Computed values

With HISS, we obtain for an yttrium atom occupying a zirconium lattice site adjacent to a vacancy on the oxygen sublattice (Y<sub>Zr</sub>–V<sub>O</sub>) in ZrHfO<sub>4</sub> (Pc, monoclinic) (1Hf+2Zr-coordinated O site (mean 2.11 Å), net spin polarization 1 μB in the -2 charge state and 0 μB in the -3 charge state) (remark: one charge is never the lowest (negative U); the pair isn't bound at some charges; the host also self-traps holes; such values missed their lab check) a photon energy of vertical emission on hole capture at charge -3, if radiative of 5.03 eV. With DD-r2SCAN, we obtain for C on N's site next to a vacancy of Al in wurtzite AlN (P63mc) (net spin 1 μB at charge -1 and 0 μB at charge -2) (remark: one charge is never the lowest (negative U); a lower electronic state was found; such values missed their lab check) a vertical emission energy for radiative electron capture at charge state -1 of 2.89 eV, a vertical excitation energy from the defect level to the CBM, initial charge state -2 of 4.39 eV, a photon energy of vertical emission on hole capture at charge -2, if radiative of 2.26 eV and a vertical optical transition energy for hole ionization at q = -1 of 3.76 eV.